DFT results

## GaN:Sc (50 cat%), layered hexagonal structure with the layers fixed flat, on a wurtzite-phase (0001) template at 0% epitaxial strain, single quasirandom Ga24Sc24N48 supercell
DFT-LDA results
remark: not checked against measurements
energy relative to the wurtzite film: 146.3 meV per formula unit

## layered hexagonal (held flat) GaN with La on 33.3% of the cation sites, clamped to the wurtzite phase's (0001) plane at 0% biaxial strain, one quasi-random Ga32La16N48 cell
GGA-PBEsol results
remark: not checked against measurements
energy relative to the wurtzite film: 289.4 meV per formula unit

## GaN:B (16.7 cat%), layered hexagonal structure with the layers fixed flat, on a wurtzite-phase (0001) template at +3% epitaxial strain, single quasirandom Ga40B8N48 supercell
DFT-LDA results
remark: not checked against measurements
energy relative to the wurtzite film: 379.4 meV per formula unit

## layered hexagonal (held flat) Al0.75Sc0.25N with La on 8.33% of the cation sites, clamped to the wurtzite phase's (0001) plane at -1% biaxial strain, one quasi-random Al32Sc12La4N48 cell
r2SCAN meta-GGA results
remark: not checked against measurements
energy relative to the wurtzite film: 409.3 meV per formula unit

## GaN:Y (8.33 cat%), layered hexagonal structure with the layers fixed flat, on a wurtzite-phase (0001) template at -2% epitaxial strain, single quasirandom Ga44Y4N48 supercell
HSE06 on r2SCAN+rVV10 geometries results
remark: not checked against measurements
energy relative to the wurtzite film: 578.8 meV per formula unit

## GaN:Y (16.7 cat%), layered hexagonal structure with the layers fixed flat, on a wurtzite-phase (0001) template at 0% epitaxial strain, single quasirandom Ga40Y8N48 supercell
HSE06 on r2SCAN+rVV10 geometries results
remark: not checked against measurements
energy relative to the wurtzite film: 445.4 meV per formula unit

## Al0.67Sc0.33N:B (8.33 cat%), layered hexagonal structure with the layers fixed flat, on a wurtzite-phase (0001) template at +2% epitaxial strain, single quasirandom Al28Sc16B4N48 supercell
DFT-LDA results
remark: not checked against measurements
energy relative to the wurtzite film: 99.9 meV per formula unit

## ZnO:Mg (16.7 cat%), layered hexagonal structure with the layers fixed flat, on a wurtzite-phase (0001) template at +3% epitaxial strain, single quasirandom Zn40Mg8O48 supercell
DFT-LDA results
remark: not checked against measurements
energy relative to the wurtzite film: 94.7 meV per formula unit

## AlN:Gd (16.7 cat%), layered hexagonal structure with the layers fixed flat, on a wurtzite-phase (0001) template at -3% epitaxial strain, single quasirandom Al40Gd8N48 supercell
HSE06 on r2SCAN+rVV10 geometries results
remark: not checked against measurements
energy relative to the wurtzite film: 537.9 meV per formula unit

## GaN:Sc (8.33 cat%), layered hexagonal structure with the layers fixed flat, on a wurtzite-phase (0001) template at -1% epitaxial strain, single quasirandom Ga44Sc4N48 supercell
GGA-PBEsol results
remark: not checked against measurements
energy relative to the wurtzite film: 541.5 meV per formula unit

## GaN in the layered hexagonal phase, with the layers constrained to be flat, epitaxial constraint: wurtzite-phase (0001), biaxial strain -2%
GGA-PBEsol results
remark: not checked against measurements
energy relative to the wurtzite film: 672.4 meV per formula unit

## GaN:Gd (16.7 cat%), layered hexagonal structure with the layers fixed flat, on a wurtzite-phase (0001) template at -3% epitaxial strain, single quasirandom Ga40Gd8N48 supercell
DFT-LDA results
remark: not checked against measurements
energy relative to the wurtzite film: 541.0 meV per formula unit

## AlN:In (33.3 cat%), layered hexagonal structure with the layers fixed flat, on a wurtzite-phase (0001) template at -1% epitaxial strain, single quasirandom Al32In16N48 supercell
GGA-PBEsol results
remark: not checked against measurements
energy relative to the wurtzite film: 561.0 meV per formula unit

## GaN:Sc (41.7 cat%), layered hexagonal structure with the layers fixed flat, on a wurtzite-phase (0001) template at -1% epitaxial strain, single quasirandom Ga28Sc20N48 supercell
r2SCAN+rVV10 results
remark: not checked against measurements
energy relative to the wurtzite film: 319.6 meV per formula unit

## GaN:Lu (16.7 cat%), layered hexagonal structure with the layers fixed flat, on a wurtzite-phase (0001) template at -2% epitaxial strain, single quasirandom Ga40Lu8N48 supercell
HSE06 on r2SCAN+rVV10 geometries results
remark: not checked against measurements
energy relative to the wurtzite film: 540.9 meV per formula unit

## layered hexagonal (held flat) GaN with La on 16.7% of the cation sites, clamped to the wurtzite phase's (0001) plane at +1% biaxial strain, one quasi-random Ga40La8N48 cell
r2SCAN meta-GGA results
remark: not checked against measurements
energy relative to the wurtzite film: 412.0 meV per formula unit

## Al0.67Sc0.33N:B (16.7 cat%), layered hexagonal structure with the layers fixed flat, on a wurtzite-phase (0001) template at +2% epitaxial strain, single quasirandom Al24Sc16B8N48 supercell
GGA-PBEsol results
remark: not checked against measurements
energy relative to the wurtzite film: 189.7 meV per formula unit

## Al0.75Sc0.25N:Y (16.7 cat%), layered hexagonal structure with the layers fixed flat, on a wurtzite-phase (0001) template at +1% epitaxial strain, single quasirandom Al28Sc12Y8N48 supercell
HSE06 on r2SCAN+rVV10 geometries results
remark: not checked against measurements
energy relative to the wurtzite film: 181.4 meV per formula unit

## Al0.75Sc0.25N:Ga (8.33 cat%), layered hexagonal structure with the layers fixed flat, on a wurtzite-phase (0001) template at +2% epitaxial strain, single quasirandom Al32Sc12Ga4N48 supercell
r2SCAN meta-GGA results
remark: not checked against measurements
energy relative to the wurtzite film: 190.5 meV per formula unit